CaZrCu2 [P4/mmm], on the lattice of CaZrIr2
functional: r²SCAN
remark: doubtful
Fermi velocity averaged over the Fermi surface: 3.404 10⁵ m/s
intraband plasma frequency ω_p (E ∥ c): 2.557 eV
product of resistivity and electron mean free path along the c direction: 26.81 10⁻¹⁶ Ω m²

Ca2AgGa [P4/mmm]
functional: r2SCAN+SOC
remark: doubtful
Fermi velocity averaged over the Fermi surface: 5.887 10⁵ m/s